DFT results

## monoclinic HfO2 [P21/c], Sc on Hf's site next to interstitial Cu, in its lowest form at each charge
DD-r2SCAN results
remark: not checked against measurements
V_rel (q = 0): 5.4 Å³
dE_f/dε for biaxial strain in the (001) plane, tension positive, q = 0: -91 meV/%
dE_f/dε (uniaxial stress ∥ [100], tensile ε > 0, q = 0): -50 meV/%

## wurtzite GaN [P63mc], As on N's site next to Li on Ga's site, in its lowest form at each charge
DD-r2SCAN results
remark: not checked against measurements
ΔV_rel (q = -1, EF = EV): 13.8 Å³
trace of the relaxation volume tensor for q = -1, EF at the CBM: 7.7 Å³
dΔE_f/dε for (001) in-plane biaxial strain (positive in tension), q = -1, εF = 0 at the VBM: -357 meV/%
formation energy change per unit tensile strain under [100] uniaxial stress, q = -1, EF at the valence band maximum: -120 meV/%

## α-Al2O3 [R-3c], Pt-on-Al substitution, ground-state structure at each charge state q
HSE06 results
remark: not checked against measurements
V_rel (q = 0): 9.0 Å³

## 3C-SiC, complex of a C antisite on the Si site and a Si vacancy, ground-state structure at each charge state q
DD-r2SCAN results
remark: the spin is unsure; not checked against measurements
ΔV_rel (q = -1, EF = EV): -7.3 Å³
trace of the relaxation volume tensor for q = -1, EF at the CBM: -7.0 Å³
minimum dE_f/dε over defect orientations for biaxial tensile strain in the (001) plane, q = -1, EF at the VBM: 90 meV/%
(dE_f/dε_∥)_max over orientations, (001) biaxial strain, tension positive, q = -1, EF = E_VBM: 171 meV/%
dE_f/dε for uniaxial stress ∥ [110] (ε > 0 in tension, q = -1, EF = E_VBM, min. over orientations): 20 meV/%
maximum strain derivative of the defect formation energy over orientations, uniaxial tension along [110], charge state -1, Fermi level at the VBM: 102 meV/%